rev-vdW-DF2//r2SCAN+rVV10 gives the reaction Ru(tmm)(CO)3 → C7H5O3Ru* + H* (by C-H scission; Ru(tmm)(CO)3 = tricarbonyl(trimethylenemethane)ruthenium) at a full inhibitor layer of acetic acid (bound by AcOH → C2H3O2* + ½ H2; 7.2 per nm²), less one molecule per cell, on bare Pt(111) (1.67 nm² cell) (remark: not checked against measurements; the top may be a constrained point on the way into the layer) an energy of the transition state with respect to the separated reactants of 2.11 eV and a ΔE_TS = E_TS(with inhibitor) − E_TS(without inhibitor), best site on each surface of 4.44 eV.

transition-state theory on rev-vdW-DF2//r2SCAN+rVV10 gives the reaction Ru(EtCp)(dmpd) → C14H19Ru* + H* (by C-H scission; Ru(EtCp)(dmpd) = (2,4-dimethylpentadienyl)(ethylcyclopentadienyl)ruthenium) at a full inhibitor layer of ethanol (bound by EtOH → C2H5O* + ½ H2; 5.7 per nm²), less one molecule per cell, on bare Ru(0001) surface (1.57 nm² surface unit cell, gas-phase pressure of 10 Pa) (remark: not checked against measurements; assumes that the H is carried off; the inhibitors move aside, over an unknown barrier; with estimated vibrations) a log₁₀ of the net reaction rate per surface site (s⁻¹) at 150 °C, side reactions ignored of -11.6, a log₁₀ of the net reaction rate per surface site (s⁻¹) at 250 °C, side reactions ignored of -9.6 and a log₁₀ of the net reaction rate per surface site (s⁻¹) at 350 °C, side reactions ignored of -8.2.